Calculated properties

Ti2TaS6 (P-31m)
functional: r²SCAN+rVV10
quadrupole coupling size (Ta): 896 MHz
highest NQR line (Ta): 192 MHz
field gradient Vzz (S): -1.27 ×10²¹ V/m²
field gradient's asymmetry (S): 0.65
quadrupole coupling size (S): 2.13 MHz
highest NQR line (S): 1.14 MHz

triclinic BaAg2GeSeS3 (P1, No. 1)
functional: r²SCAN+rVV10
quadrupole coupling size (Ge): 7.31 MHz
highest NQR line (Ge): 1.16 MHz
field gradient Vzz (Se): 28.1 ×10²¹ V/m²
field gradient's asymmetry (Se): 0.70

monoclinic Hf2Pd2Ga3 (C2/m, No. 12)
functional: r2SCAN meta-GGA
quadrupole coupling size (Pd): 82.1 MHz
highest NQR line (Pd): 24.6 MHz

tetragonal Ba3Nb2O5S2 (I4/mmm, No. 139)
functional: r2SCAN meta-GGA
quadrupole coupling size (S): 7.73 MHz
highest NQR line (S): 3.87 MHz

monoclinic TaNbO4 (C2/m, No. 12)
functional: r2SCAN meta-GGA
quadrupole coupling size (Nb): 67.7 MHz
highest NQR line (Nb): 10.6 MHz

monoclinic K2LiPuCl6 (P21/c, No. 14)
functional: r²SCAN+U
quadrupole coupling size (Li): 0.028 MHz
highest NQR line (Li): 0.014 MHz

orthorhombic sodium vanadium oxyphosphate (Pnma, No. 62)
functional: r²SCAN+U
quadrupole coupling size (V): 6.81 MHz
highest NQR line (V): 1.45 MHz
field gradient Vzz (P): 0.77 ×10²¹ V/m²
field gradient's asymmetry (P): 0.62

tetragonal KNaSmTaO5 (P4/nmm, No. 129)
functional: r2SCAN meta-GGA
quadrupole coupling size (Na): 1.81 MHz
highest NQR line (Na): 0.907 MHz
field gradient Vzz (Ta): 23.7 ×10²¹ V/m²
field gradient's asymmetry (Ta): 0.00
quadrupole coupling size (Ta): 1820 MHz
highest NQR line (Ta): 390 MHz

tetragonal HfPd2Pt (I4/mmm, No. 139)
functional: r2SCAN meta-GGA
quadrupole coupling size (Pd): 91.9 MHz
highest NQR line (Pd): 27.6 MHz

trigonal KAlCr2O8 (P-3m1, No. 164)
functional: r2SCAN meta-GGA
quadrupole coupling size (Al): 0.453 MHz
highest NQR line (Al): 0.136 MHz
field gradient Vzz (Cr): -0.037 ×10²¹ V/m²
field gradient's asymmetry (Cr): 0.00
quadrupole coupling size (Cr): 0.133 MHz
highest NQR line (Cr): 0.066 MHz

tetragonal HfTaMo2 (P4/mmm, No. 123)
functional: r2SCAN meta-GGA
quadrupole coupling size (Ta): 145 MHz
highest NQR line (Ta): 31.1 MHz
field gradient Vzz (Mo): 0.68 ×10²¹ V/m²
field gradient's asymmetry (Mo): 0.00
quadrupole coupling size (Mo): 0.363 MHz
highest NQR line (Mo): 0.109 MHz

Cu3Zn2Ga (Cmmm)
functional: r2SCAN meta-GGA
quadrupole coupling size (Ga): 7.58 MHz
highest NQR line (Ga): 3.80 MHz